Q: What does DD-PBE0 on HSE06 geometries give for the tellurium–tellurium complex (Te_Si–Te_Si) in Si (elemental silicon) (charge +1, spin 1/2, about C3v symmetry, nucleus: Te with 3 Si at 2.56 to 2.57 Å, part of the defect, 2.56 Å from the atom with the most spin) (remark: probably depends on the cell's size; the isotropic part lacks core polarization)?
A: The isotropic ¹²⁵Te hyperfine coupling a is -1710 MHz and the axial ¹²⁵Te hyperfine coupling b (A∥ = a + 2b) is -40.8 MHz.